Simulation summary

At the RPBE level, rhenium at the [1-10] tilt Σ3 (111) symmetric coincidence-site-lattice grain boundary in BCC Mo (one solute atom per 0.69 nm²) (remark: the same calculation in r2SCAN missed its lab check) shows a solute segregation energy to the lowest-energy site from a substitutional site in bulk Mo (negative if bound) of -0.46 eV.
At the RPBE on rescaled PBEsol geometries level, cleavage along a (0001) plane doped with Si at Co sites in hexagonal cobalt metal (No. 194) (4.78 Si per nm² or 1 per 4 primitive cells of the plane, neutral cell, cut between atomic planes 1.98 Å apart) (remark: not checked against measurements) shows a relaxed cleavage energy (sum over both faces) of 3.44 J/m².
According to r²SCAN with HSE06 band edges, Y on Al's site in wurtzite AlN (P63mc) (with the pure elements as reservoirs) (remark: not converged with the cell's size; not checked against measurements) has an E_form (EF at midgap) of 1.48 eV and a defect charge state q (EF at midgap) of 0.00 e.
At the transition-state theory on r²SCAN+rVV10 level, the reaction [C4H9S]* + MoF6 → F* + [C4H9S]MoF5* at a full inhibitor layer of butanethiol (bound by BuSH → C4H9S* + ½ H2; 5.6 per nm²) on bare TiN(100) (1.78 nm² cell, gas at 10 Pa) (remark: not checked against measurements; from a constrained structure, not a true saddle; the reference layer relaxed to a lower form; the top may be a constrained point on the way into the layer; with estimated vibrations) shows a log10 of the reactive uptake coefficient at 400 °C of -9.7.
At the r²SCAN ΔSCF level, Cu substituting for Ga (CuGa) in CuAu-I ordered InGaAs₂ (No. 115) (In and Ga in alternate (001) planes (the real alloy is mostly random), charge -2, atom: In with 4 As at 2.59 to 2.65 Å, 4.1 Å from the defect) (remark: such values missed their lab check, which had only other elements; one k-point can split like atoms by about 0.3 eV) shows an In 3d core-level shift relative to the perfect crystal of -0.51 eV, an In 3d BE shift due to initial-state effects, relative to the perfect lattice of -0.50 eV and a final-state relaxation contribution to the In 3d BE shift from the perfect-lattice value of -0.01 eV.
At the rev-vdW-DF2//r²SCAN+rVV10 level, (cyclopentadienyl)tris(dimethylamido)hafnium adsorbed on a full inhibitor layer of pyrrole (bound by pyrrole + OH* → C4H4N* + H2O; 3.3 per nm²), less one molecule per cell, on amorphous HfO2 with 6.7 OH per nm² (1.19 nm² cell) (remark: not checked against measurements; one patch of a glass that a learned potential made) shows a molecular E_ads, negative for exothermic adsorption of -1.23 eV.
According to PBE0-D3(BJ) on r²SCAN+rVV10 geometries, the reaction Si-O + NH3 → Si-NH2 + H-O of one molecule with one Si-O bond in organosilicate glass (SiCOH) with one methyl group to three Si (modelled as Si30C10O55H30) (at one 1.62 Å bond picked for a low transition state, with the attacked Si bonded to 4 O, and the leaving O to 2 Si at an angle of 122° to the bond) (remark: the same calculation in r2SCAN+rVV10 missed its lab check on reaction energies; the glass is a bond-switching model) has an energy of the product minus that of the free molecule plus the empty glass of 0.15 eV.
At the r2SCAN level, a Ga atom (bonded to 4 O; 3.85 Å from the defect) at an O vacancy holding one H (charge +1; as H on metal; the missing O was bonded to 2 Ga and 2 Zn; nearest metals Ga at 1.8 Å, Ga at 1.9 Å, Zn at 2.6 Å, Zn at 3.3 Å and Zn at 3.6 Å) in low-density amorphous InGaZnO₄ (5.24 g/cm³) (remark: such values missed their lab check; a learned potential made the glass) shows a ⁷¹Ga QCC (C_Q) of 16.4 MHz and an electric-field-gradient (EFG) asymmetry η of 0.43.
According to HSE06-D3(BJ)//r²SCAN+rVV10, the reaction Cl* + H* → HCl(g) (recombinative desorption) at the two atoms of one dimer (Si-Cl and Si-H) on (001)-(2×1) surface of Si₀.₇₅Ge₀.₂₅ strained to silicon (−1.0%), hydrogen-terminated away from the reaction site (2.36 nm² cell) (remark: r2SCAN+rVV10 missed its lab check on barriers; one random arrangement of the alloy; the saddle may be that of another motion) has a barrier height of 2.71 eV, a reverse barrier from the adsorbed products of 0.01 eV and an Ea,overall incl. desorption (largest energy increase from any state to a later one) of 2.98 eV.
According to r²SCAN+rVV10, the band of the Si-O stretch of OH bonded to Si (mixed with the motion of the slab's own bonds; the higher in wavenumber of 2 such; one mode per cell) at the reacting site after the step O-SiH2I* + H2O → O-SiH2(OH)* + HI (earlier: SiH2I2 binds at O-H and loses I as HI) on hydroxylated (101) face of α-cristobalite SiO₂ with 4.9 OH nm⁻² present as single silanols (1.6 nm² cell) (remark: such values missed their lab check in r2SCAN+rVV10; the product may have lower forms) has a harmonic normal-mode frequency of 950 cm^-1 and a harmonic wavenumber after deuteration (H → D) of 947 cm^-1.
At the ωB97M-V//ωB97X-D3(BJ) level, the gas-phase dissociation (SiMe2OMe)2O⁻ (in loosely held pieces) → (CH3)2SiOSi(CH3)2OCH3 + OCH3⁻ (parent molecule: 1,3-dimethoxytetramethyldisiloxane) (remark: not checked against measurements; the ion is at best metastable) shows a ΔE_diss(0 K) of 3.38 eV.
At the r²SCAN-D4//ωB97X-D3(BJ) level, the gas-phase dissociative electron attachment e⁻ + Rh(C4H6) → Rh⁻ + 1,3-C4H6 (ligand: butadiene) (remark: not checked against measurements; an atom's spin-orbit lowering may be too small) shows a thermodynamic energy threshold E_thr at 0 K of 1.23 eV.
According to HSE06 ΔSCF on r²SCAN geometries, the O atom (of those within 4 Å) whose 1s level changes most at an O vacancy (charge 0) in amorphous In-Ga-Zn-O (In:Ga:Zn = 1:3:6) (remark: not checked against measurements; a learned potential made the glass; some sites may ionize in a larger cell; some sites include a lasting rearrangement of the glass) has a mean O 1s core-level binding-energy shift over 17 sites (relative to the O mean in the defect-free film) of -0.03 eV, an O 1s BE shift vs. the defect-free film's O mean (lowest of 17 sites) of -0.76 eV, a XPS binding-energy shift of O 1s from the oxygen average in the defect-free film (highest value among 17 sites) of 1.32 eV, a dispersion (1 s.d.) of oxygen 1s core-level shifts among 17 sites of 0.51 eV, an O 1s core-level shift (CLS) from the mean O 1s binding energy of the defect-free film, averaged over the 3 sites with 2 Ga and 1 Zn nearest neighbours of 0.08 eV and an O 1s core-level shift (CLS) from the mean O 1s binding energy of the defect-free film, averaged over the 6 sites with 1 Ga and 3 Zn nearest neighbours of 0.15 eV.
At the PBEsol (partly with r²SCAN force constants) + T-matrix and Boltzmann transport level, Se on O's site in bixbyite In2O3 (Ia-3) (neutral) (remark: the same calculation in r2SCAN missed its lab check) shows a defect concentration for a 10% reduction in lattice thermal conductivity at 300 K of 3.4e+19 per cm³ and a defect concentration for a 50% reduction in lattice thermal conductivity at 300 K of 8e+20 per cm³.
At the HSE06 level, a pair made of a N-site vacancy and a Si-site vacancy (VN–VSi) in β-trisilicon tetranitride (No. 176) (in its lowest form at each charge) (remark: not checked against measurements) shows a ΔE_form at ε_vol = -1.5% (hydrostatic), q = -3, EF at VBM of -54 meV, a ΔE_form at ε_vol = +1.5% (hydrostatic), q = -3, EF at VBM of 10 meV, a change in defect formation energy at -2% biaxial strain in the (001) plane for charge state -3, with the Fermi level at the VBM of -504 meV, a change in defect formation energy at +2% biaxial strain in the (001) plane for charge state -3, with the Fermi level at the VBM of 103 meV, a formation enthalpy change of the defect in charge state -3 with uniaxial loading along [100] to -1% strain, preferred orientation, Fermi energy at the valence-band edge of -116 meV and a formation enthalpy change of the defect in charge state -3 with uniaxial loading along [100] to +1% strain, preferred orientation, Fermi energy at the valence-band edge of -62 meV.
According to r²SCAN on r²SCAN+rVV10 geometries, a Si atom (bonded to 2 H and 2 N, and to O of the surface) of intact adsorbed SiH2(NEt2)2 on bare, unpassivated (0001) surface of the α polymorph of Al₂O₃ (coverage 0.73 per nm²) (remark: partly dissociated, with a bond stretched by over 18%) has a Si Bader charge (ground state) of 2.85 e, an atoms-in-molecules (AIM) charge on Si with the core vacancy present and its charge counted of 2.27 e and an adsorbate Bader electron gain in the core-hole state (overstates charge transfer) of 0.27.
According to r²SCAN+rVV10, an O atom (in Cl3MoO; bonded to Mo) of reacted MoOCl4 (split into Cl3MoO (on O and Ru) and Cl (on Ru)) on Ru(0001), with a quarter layer of O in hcp hollows (2×2) (coverage 0.99 per nm²) (remark: other products may be lower) has a d(O–Mo) of 1.67 Å and a height relative to the topmost heavy atom of the surface before adsorption of 1.7 Å.
According to r²SCAN+rVV10, the reaction Ru(dmpd)2 → C14H21Ru* + H* (by C-H scission; Ru(dmpd)2 = bis(2,4-dimethylpentadienyl)ruthenium) on model native oxide of Mo: a-MoO₃, 4.1 OH nm⁻² (1.46 nm² cell) (remark: this method missed its lab check on barriers; from a constrained structure, not a true saddle; its electronic state is in doubt; one patch of a glass that a learned potential made) has a transition-state level, with the zero of energy at the separated reactants of 0.24 eV.
At the r2SCAN level, substitutional Si on Al sites at the θ-CuAl₂ (101)[010] symmetric tilt boundary (1.08 solute atoms per nm²) (remark: a lower structure of the clean boundary exists) shows a d_min(Si-Cu) of 2.47 Å, a d_min(Si-Al) of 2.53 Å and a solute-induced expansion normal to the boundary (relative to the clean boundary) of -0.02 Å.
According to r2SCAN, the Σ9 (110) twist grain boundary in bcc Nb (remark: not checked against measurements) has a work of separation W_sep to relaxed, clean crystal surfaces of 3.89 J/m² and a W_sep (perfect crystal, cleaved on the boundary planes) of 4.45 J/m².
According to r²SCAN+rVV10, single Ag atom on freestanding GaSe monolayer with one Se vacancy in the top Se layer (at the transition state for passing through) has a deformation energy of the sheet of 3.09 eV.
According to r²SCAN+rVV10//rev-vdW-DF2, the reaction SiCl4* → SiCl3* + Cl* on Ni/Si-terminated NiSi(111) precovered with 2.6 Si per nm² (1.16 nm² cell) (remark: the same calculation in rev-vdW-DF2 missed its lab check on clean surfaces' barriers; it binds differently on the clean surface) has a ΔΔE_TS (covered − clean, each vs. gas phase) of 0.16 eV.
At the r²SCAN+rVV10 level, the etch step *WCl + *Cl → WCl2(g) (the W is an adatom, and takes Cl from the terrace) on (110) surface of tungsten carrying 0.9 Cl per nm² on the terrace (1.13 nm² cell) shows a QTAIM charge of the reacting Cl atom in the transition state of -0.66 e.
According to RPBE//rev-vdW-DF2, the dissociation of adsorbed NH into adsorbed H and N on Al/Ir-terminated IrAl(110) has a reaction barrier measured from the adsorbed reactant of 1.56 eV.
According to transition-state theory on r²SCAN+rVV10, the reaction Si-CH3 + NH3 → Si-NH2 + CH4 of one molecule with one Si-CH3 bond in organosilicate glass (SiCOH) with one methyl group to each Si (modelled as Si22C22O33H66) (at one 1.85 Å bond picked as typical, with the attacked Si bonded to 3 O and 1 C, and the leaving C to 3 H and 1 Si at angles of 110°, 111° and 112° to the bond) (remark: not checked against measurements; the glass is a bond-switching model; no tunnelling or back reaction) has a log10 of the attempt frequency in s⁻¹ at 25 °C, including the zero-point energy factor of 15.5, a base-10 logarithm of the unimolecular rate constant in s⁻¹ for reaction of the pre-reactive complex at 400 °C of -2.3, a reaction rate per bond at 400 °C in equilibrium with a gas reservoir at 1 bar (log10 of the value in s⁻¹) of -11.0, a log10 of the attempt frequency in s⁻¹ at 400 °C, including the zero-point energy factor of 14.0, a base-10 logarithm of the unimolecular rate constant in s⁻¹ for reaction of the pre-reactive complex at 900 °C of 4.2 and a reaction rate per bond at 900 °C in equilibrium with a gas reservoir at 1 bar (log10 of the value in s⁻¹) of -3.7.
At the PBE0-D3(BJ)//ωB97X-D3(BJ) level, the gas-phase dissociative ionization e⁻ + AlCl(SH) → Al(SH)⁺ + Cl + 2 e⁻ (remark: not checked against measurements) shows a thermodynamic energy threshold E_thr at 0 K of 11.87 eV.
According to DD-r²SCAN, Se on Si's site next to interstitial O in diamond cubic Si (Fd-3m) (net spin 0 μB at charge +2 and 1 μB at charge +1) (remark: such values missed their lab check) has a vertical emission energy for radiative electron capture at charge state +2 of 0.59 eV, a vertical photoionization energy for electron emission from charge state +1 of 0.68 eV, a vertical emission energy for radiative hole capture at charge state +1 of 0.47 eV and a vertical optical transition energy for hole ionization at q = +2 of 0.56 eV.
At the a collision-limit estimate on ωB97M(2)//PBE0-D3(BJ) level, the gas-phase reaction GaF3(py) → GaF3 + pyridine (py: pyridine) (remark: not checked against measurements) shows a log10(k∞,max/s⁻¹) at 200 °C of -0.8, a log10(k∞,max/s⁻¹) at 300 °C of 2.4 and a log10(k∞,max/s⁻¹) at 400 °C of 4.7.
At the ωB97M-V//ωB97X-D3(BJ) level, the gas-phase dissociative ionization e⁻ + AlMe(SiMe3) → AlMe + SiMe3⁺ + 2 e⁻ (remark: not checked against measurements) shows a thermodynamic energy threshold E_thr at 0 K of 7.34 eV.
At the r²SCAN-D4/SMD//B3LYP-D4 level, the aqueous oxidation of the Si-Si bond of Si(SiH3)2(OH)-SiH3 (a cluster model of silicon) by Br2 (3 further explicit waters, etchant at 1 mol/L, one-step oxidation) (remark: this method missed its lab check; a structure keeps a stray imaginary mode) shows a ΔG of the reactant complex vs. separated reactants (25 °C) of 18.1 kJ mol⁻¹.
According to HSE06, interstitial Mo (Moᵢ) in wurtzite cadmium(II) sulfide (No. 186) (remark: a lower state may be missing; a further charge may be stable; this method missed its lab check) has a maximum stable charge state, q_max of 3 e and a lowest charge state that is stable of 0.00 e.
According to r²SCAN+rVV10, the reaction HfCp(OMe)3 → Hf(C5H5)(OMe)2* + OMe* (with one of the surface's OH pulled off it and onto the Hf; HfCp(OMe)3 = (cyclopentadienyl)trimethoxohafnium) on hydroxylated m-ZrO₂(-111) with 4.5 bridging OH/nm² (1.33 nm² cell) (remark: not checked against measurements; the product is barely a minimum) has a reaction energy from the separated reactants to the adsorbed products of -2.39 eV.